First-principles data

Crystal & Space group & Method & E$_{f}$ [eV/atom] \\
\hline
CuAlS2 & Pmn21 & r2SCAN & -0.89 \\
Hf$_{2}$ZrNi$_{4}$Ge$_{2}$Si$_{2}$ & No. 71 & r²SCAN+rVV10 & -0.86 \\